DFT results

Calculations on orthorhombic Fe3Ir13 in Amm2 with PBEsol yield a density of states within about 0.4 eV of the Fermi level of 1.047 states/eV per atom, a spin polarisation near the Fermi level of 2.27 % and a largest spin moment on one atom of 2.168 μB. Calculations on ruthenium incorporated on the gallium sublattice (Ru_Ga) in Ti2GaN MAX phase (1 in 8) with r2SCAN+rVV10 yield a density of states within about 0.4 eV of the Fermi level of 0.416 states/eV per atom. With PBEsol, we obtain for a neutral vacant calcium site (Va_Ca) in tetragonal Ca2Ag in I4/mcm (24-atom cell) a density of states within about 0.4 eV of the Fermi level of 0.769 states/eV per atom. Calculations on Ru substituting for Pd in PdAl2 in Fm-3m (1 in 16) with HSE06 yield a density of states within about 0.4 eV of the Fermi level of 0.313 states/eV per atom. Calculations on Ir6Cu6Al11Ga in P1 (close pair) with SOGGA yield a density of states within about 0.4 eV of the Fermi level of 0.096 states/eV per atom. Calculations on a neutral vacant germanium site (Va_Ge) in tetragonal SrRh2SiGe in I4mm (25-atom cell) with AM05 yield a density of states within about 0.4 eV of the Fermi level of 0.395 states/eV per atom. With optPBE-vdW, we obtain for TaW2Mo8 in C2/m a density of states within about 0.4 eV of the Fermi level of 0.573 states/eV per atom. Calculations on Ti4Zn in I4/mmm with HSE06 yield a density of states within about 0.4 eV of the Fermi level of 0.780 states/eV per atom. With HSE12s, we obtain for neutral hydrogen at an interstitial site (H_i) in tetragonal Sc8Ta in I4/mmm (27-atom cell) a density of states within about 0.4 eV of the Fermi level of 1.028 states/eV per atom. With PBEsol, we obtain for rhombohedral ScInMnMoO6 in R3 a density of states within about 0.4 eV of the Fermi level of 0.331 states/eV per atom, a spin polarisation near the Fermi level of 70.86 %, a largest spin moment on one atom of 4.241 μB and an energy of mixing from Sc2MnMoO6 and In2MnMoO6 in the R3 structure of 22.40 meV/atom. Calculations on monoclinic Ag7Cu2 in C2/m with PBEsol yield a density of states within about 0.4 eV of the Fermi level of 0.291 states/eV per atom. Calculations on a neutral Pd interstitial in LaY2Pd9 in P4/mmm (24-atom cell) with HSE06 yield a density of states within about 0.4 eV of the Fermi level of 0.218 states/eV per atom. With r2SCAN, we obtain for a neutral vacant nickel site (Va_Ni) in monoclinic Co6PtNi2Al3 in C2/m (24-atom cell) a density of states within about 0.4 eV of the Fermi level of 0.658 states/eV per atom, a spin polarisation near the Fermi level of -52.02 %, a net spin moment of the cell of 22.04 μB and a largest spin moment on one atom of 1.919 μB. With WC, we obtain for monoclinic In5N2As3 in Cm a density of states within about 0.4 eV of the Fermi level of 0.060 states/eV per atom. Calculations on a neutral Bi vacancy (site 1 of 2) in Pd3Bi in Pmma (32-atom cell) with r2SCAN+SOC yield a density of states within about 0.4 eV of the Fermi level of 0.566 states/eV per atom. With HSE06, we obtain for tetragonal InSn3Se4 in P4/mmm a density of states within about 0.4 eV of the Fermi level of 0.168 states/eV per atom. Calculations on a neutral vacant iridium site (Va_Ir) in rhombohedral La2MnIr3 in R-3m (24-atom cell) with HSE06 yield a density of states within about 0.4 eV of the Fermi level of 0.497 states/eV per atom, a spin polarisation near the Fermi level of -4.76 %, a net spin moment of the cell of 16.45 μB and a largest spin moment on one atom of 4.194 μB. With HSE06, we obtain for orthorhombic molybdenum triselenide in Cmcm a density of states within about 0.4 eV of the Fermi level of 0.385 states/eV per atom. With optB88-vdW, we obtain for tetragonal ScAg2O4 in I4_1/a a density of states within about 0.4 eV of the Fermi level of 0.511 states/eV per atom. Calculations on Zn substituting for Nb in NbS in P3m1 (1 in 18) with r2SCAN yield a density of states within about 0.4 eV of the Fermi level of 0.580 states/eV per atom. Calculations on tetragonal LiVO2 in I4_1/amd with HSE06 yield a density of states within about 0.4 eV of the Fermi level of 0.006 states/eV per atom and a largest spin moment on one atom of 1.608 μB. With LDA, we obtain for Cd substituting for Al in purple plague (AuAl2) in Fm-3m (1 in 16) a density of states within about 0.4 eV of the Fermi level of 0.301 states/eV per atom. With PBEsol, we obtain for Cd substituting for Zn in Mg6IrZn in I4/mmm (1 in 9) a density of states within about 0.4 eV of the Fermi level of 0.318 states/eV per atom. With HSE12s, we obtain for orthorhombic Zr2Al3 in Fdd2 a density of states within about 0.4 eV of the Fermi level of 0.440 states/eV per atom.